Crystal & Space group & Case & Method & Remark & Result \\
\hline
lone hafnium adatom on suspended monolayer graphene with a subnanometre one-ring pore (six C atoms removed) whose 6 edge atoms are each capped by one hydrogen atom & - & transition state for permeation through the layer & r2SCAN+rVV10 & - & deformation energy of the sheet 3.20 eV \\
non-crystalline In-Zn oxide of metal composition In:Zn = 5:1 & - & O atom (bonded to 3 In and 1 Zn; 3.67 Å from the defect) at interstitial H (charge +1; as a hydroxyl; nearest metals In at 2.6 Å, In at 2.7 Å, In at 2.9 Å, In at 3.0 Å and In at 3.2 Å) & LAK on r2SCAN geometries & such values missed their lab check; a learned potential made the glass & quadrupole coupling C_Q of ¹⁷O -2.04 MHz \\
gaseous SnMeCl2 & - & name: dichloro(methyl)tin & ωB97M-V//ωB97X-D3(BJ) & - & change in the cation's energy on relaxing from the neutral's geometry -1.01 eV; change in the anion's energy on relaxing from the neutral's geometry -0.68 eV \\
gas-phase reaction InH2Et → InH + C2H6 & - & - & r2SCAN-D4//PBE0-D3(BJ) & not checked against measurements & reaction enthalpy at 298 K -23.2 kJ/mol \\
MoSi$_{2}$ & I4/mmm, #139 & N at an interstitial site ($\mathrm{N_{i}}$) & RPBE + defect scattering theory & not checked against measurements; only the initial slope, as a whole at.% may add far less & residual resistivity in the dilute limit (averaged over directions) 109 μΩ cm per at.% \\
Rh(111) with 1.0 Cl per nm² on its terrace & - & etch step *RhCl2 + *Cl → RhCl3(g) (the Rh is an adatom, and takes Cl from the terrace), 0.99 nm² cell & r2SCAN+rVV10 & r2SCAN+rVV10's magnetism here may be an artefact & Rh-Cl distance at the transition state (a bond that the reaction forms) 2.88 Å; Rh-Cl distance at the transition state (a bond that the reaction breaks, shortest of 3) 2.34 Å; Rh-Cl distance at the transition state (a bond that the reaction breaks, longest of 3) 3.63 Å; lower bound on the transition state's imaginary frequency 70 cm-1 \\
reaction Ni(dmap)2(g) + SiH3N(CH3)2(g) → NiSi(s) + 2 CH3N(CH3)CH2C(CH3)O(g) + CH3NCH2(g) + 3 H2(g) & - & dmap: 1-dimethylamino-2-propoxide & RPBE//rev-vdW-DF2 & this method missed its lab check, putting depositions too far uphill & electronic reaction energy 0.42 eV; reaction free energy with each gas at 1 bar (200 °C) -3.18 eV; reaction free energy with each gas at 1 bar (300 °C) -3.81 eV; reaction free energy with each gas at 1 bar (400 °C) -4.45 eV \\
polar orthorhombic (Pca21) Hf0.5Zr0.5O2 & - & (001) film at -2% biaxial strain, one quasi-random Hf16Zr16O64 cell, uniform polarization reversal with oxygen crossing the cation planes, through Pbcm & GGA-PBEsol & not checked against measurements & switching barrier 148.5 meV per formula unit; spontaneous polarization (half the charge switched along c) 65.7 μC/cm² \\